When YSbS3 (P21/m) (at 300 K) is calculated with r2SCAN+rVV10, the median speed (heat carriers along the best direction) is 1.9 km/s and the median lifetime (heat carriers along the best direction) is 10 ps.

We ran r2SCAN+rVV10 on orthorhombic CsSmSiS4 (P2_12_12_1, orthorhombic) (calculated at 300 K) and found that its median speed (heat carriers along the worst direction) is 1.1 km/s and its median lifetime (heat carriers along the worst direction) is 14 ps.